Calculations on a C atom (in C11H20O2; bonded to O and 2 C, and to C of the surface) of reacted 2,2,6,6-tetramethyl-3,5-heptanedione (enol) (turned into C12H23O2 (with CH3 from the slab, on Si)) on amorphous SiO2 with a surface Si-CH3 density of 4.1 nm⁻² (0.34 nm⁻² coverage) with PBEsol ΔSCF on r²SCAN+rVV10 geometries (remark: not checked against measurements; one small patch, and a learned potential made the glass; other products may be lower) yield a core-level C 1s binding-energy shift (relative to C bonded to O and 2 C in gaseous Hthd, 1.25, 1.43 and 1.53 Å from its heavy neighbours) of -0.71 eV.